First-principles data

## HfO$_2$ in the tetragonal P42/nmc structure with Al replacing 6.25% of the cations, charge-balanced by vacancies on 1.56% of the O sites, epitaxially strained to the (001) plane of the polar phase at 0% biaxial strain, in its own lowest-energy orientation, single Hf$_{30}$Al$_2$O$_{63}$ SQS
r2SCAN results
remark: the same calculation in r2SCAN+rVV10 missed its lab check; the tetragonal cell is distorted, and is tetragonal only on average
energy relative to the polar Pca21 film: 24.3 meV per formula unit

## Sr-doped monoclinic ZrO$_2$ (P21/c) with Sr on 3.12% of cation sites and charge-compensating vacancies on 1.56% of O sites, epitaxially strained to the (001) plane of the polar phase at +1% biaxial strain, in its own lowest-energy orientation, single Zr$_{31}$SrO$_{63}$ SQS
LDA results
remark: not checked against measurements
energy relative to the polar Pca21 film: -29.0 meV per formula unit